Calculated properties

Formula & Symmetry & Functional & E$_{f}$ [eV atom⁻¹] \\
\hline
CsAcVS$_{4}$ & P2$_{1}$/m, No. 11 & r²SCAN+rVV10 & -1.73 \\
Ca$_{2}$Pd$_{3}$PtAl$_{4}$ & P$\bar{4}$m2, No. 115 & r2SCAN meta-GGA & -0.87 \\
La$_{12}$Ni$_{2}$Ir$_{5}$ & C2/m, No. 12 & r2SCAN meta-GGA & -0.56 \\
Sr & R-3m & r2SCAN meta-GGA & -0.02 \\
K$_{3}$Pu$_{2}$TiS$_{6}$ & C2/m, No. 12 & r2SCAN meta-GGA & -1.83 \\
NbV$_{3}$W$_{4}$ & P4/mmm, No. 123 & r2SCAN meta-GGA & -0.04 \\
KOs2O6 & P-1 & r2SCAN meta-GGA & -1.34 \\
C$_{12}$H$_{14}$N$_{2}$O & P$\bar{1}$, No. 2 & r²SCAN+rVV10 & -0.12 \\
Ba$_{2}$Pd$_{4}$ZnAs$_{3}$ & P$\bar{4}$m2, No. 115 & r2SCAN meta-GGA & -0.80 \\
CaBeSi2O6 & C2/c & r2SCAN meta-GGA & -3.11 \\
V4W4Mo & I4/mmm & r2SCAN meta-GGA & -0.06 \\
CeYAl$_{2}$O$_{6}$ & Imm2, No. 44 & r²SCAN+U & -3.68 \\
ScZr$_{2}$Mn$_{9}$ & C2, No. 5 & r2SCAN meta-GGA & -0.07 \\
Ba5RhAu2 & C2/c & r2SCAN meta-GGA & -0.48 \\
W$_{2}$RhPt & Pmm2, No. 25 & r2SCAN meta-GGA & -0.22 \\
Ag$_{3}$CuF$_{8}$ & C222, No. 21 & r²SCAN+U & -1.39 \\
Cs$_{2}$SnS$_{3}$ & C2/m, No. 12 & r²SCAN+rVV10 & -1.16 \\
AgAuZn$_{3}$ & Cmcm, No. 63 & r2SCAN meta-GGA & -0.08 \\
KDySe$_{2}$ & R$\bar{3}$m, No. 166 & r²SCAN+rVV10 & -2.06 \\
Na$_{2}$PdSe$_{2}$ & Immm, No. 71 & r2SCAN meta-GGA & -0.94 \\
MnIn$_{5}$I$_{7}$ & Cm, No. 8 & r²SCAN+U+rVV10 & -0.49 \\
TiCu9In2 & R-3m & r2SCAN meta-GGA & 0.01 \\
LaCoNiSi2 & I-4m2 & r2SCAN meta-GGA & -0.73 \\
Tl$_{3}$Sr$_{2}$BiO$_{8}$ & R3m, No. 160 & r2SCAN meta-GGA & -1.49 \\